Simulation summary

trigonal Nb4AlGaC2 in P-3m1, no. 164, 2 + 2 superlattice | PET-OMat-S (machine-learned potential) | formation energy: -0.54 eV per atom
orthorhombic ScVAl2Sb2 in F222, no. 22 | PBE | formation energy: -0.17 eV per atom
Pd2SiGe in Pmc21, 1 + 1 superlattice | optB88-vdW (remark: doubtful: it includes the strain energy of another functional's geometry) | formation energy: -0.42 eV per atom
orthorhombic ZnPb4 in Ccce, no. 68 | PBE | formation energy: 0.10 eV per atom
monoclinic Na2BiSbS3Te in Cm, no. 8, 1 + 1 superlattice | PET-OMat-S (machine-learned potential) | formation energy: -0.62 eV per atom
monoclinic SnGeSSe in Pm, no. 6 | rev-vdW-DF2 | formation energy: -0.42 eV per atom
Bi2Se3, freestanding sheet | SevenNet-l3i5+D3(BJ) (machine-learned potential) | formation energy: -0.34 eV per atom
trigonal In3As2Sb in P3m1, no. 156 | PET-OMAD-S (machine-learned potential) | formation energy: -0.14 eV per atom
monoclinic ordered Ge0.5Sn0.5O2 in P21/m, no. 11 | MS2 (remark: doubtful: it includes the strain energy of another functional's geometry) | formation energy: -1.76 eV per atom
orthorhombic MnNiAs in Pmm2, no. 25 | PBEsol | formation energy: -0.22 eV per atom
tetragonal Pb4TeSSe2 in P4mm, no. 99, 1 + 1 superlattice | revPBE (remark: doubtful: it includes the strain energy of another functional's geometry) | formation energy: -0.50 eV per atom
orthorhombic CsGeI2Br in Pmmm, no. 47 | PET-OMat-S (machine-learned potential) | formation energy: -1.01 eV per atom